compound & system & functional & remark & parent bulk energy referenced to wurtzite (P63mc) [meV per cation] \\
\hline
unsupported (100) nanosheet of 8 cation layers taken from cubic rock-salt GaN (Fm-3m) & cell: 2×2, cell area: 36 Å², H₂O uptake: 3 per face per cell & r²SCAN+rVV10 & not checked against measurements & 867.8 \\